Calculated properties

Compound; Space group; Case; Functional; Result
Sn4S3Se3Te2; P3m1; on the lattice of Mo4S3Se3Te2; PBE+D3(BJ); "mean nearest-neighbour distance 2.689 Å; mean Sn-site bond distance (CN = 6) 2.784 Å"
PdCu3; Pmmm; on the lattice of PdNi3; DFT-PBEsol; "mean nearest-neighbour distance 2.481 Å; mean Cu-site bond distance (CN = 12) 2.530 Å"
Au3Zn3Ga2; Amm2; on the lattice of Cd3Zn3Ga2; DFT-PBEsol; "mean nearest-neighbour distance 2.744 Å; mean Au-site bond distance (CN = 12) 2.965 Å"
NaMgPO3; C2/c; on the lattice of NaMgBO3; DFT-r2SCAN; "mean nearest-neighbour distance 1.721 Å; mean P-site bond distance (CN = 3) 1.554 Å"